formula	symmetry	functional	remark	Pugh's ratio B/G	longitudinal wave speed c_L [km/s]	shear wave velocity [km/s]	mean sound velocity v_m [km/s]	Debye temperature [K]	minimum lattice thermal conductivity κ_min [W m-1 K-1]
Ca2Rh3Y2	R-3m, rhombohedral	r2SCAN	metallic, and in good metals electrons carry most of the heat	2.48	4.02	2.06	2.31	242	0.56